With LAK on r²SCAN geometries, we obtain for a Zn atom (neighbours O at 1.93, 1.95 and 2.03 Å; H at 1.85 Å; nearest metal In at 2.96 Å; 1.85 Å from the defect) at an O vacancy holding one H (charge +1; as H on metal; the missing O was bonded to 1 In and 2 Zn; nearest metals In at 1.9 Å, Zn at 2.2 Å, Zn at 2.3 Å, Zn at 3.3 Å and In at 4.1 Å) in amorphous InGaZnO<sub>4</sub> with a low mass density of 5.24 g cm⁻³ (remark: such values missed their lab check; a learned potential made the glass; includes a lasting rearrangement of the glass) a quadrupole coupling C_Q of ⁶⁷Zn of 31.0 MHz and a field-gradient asymmetry η of 0.48.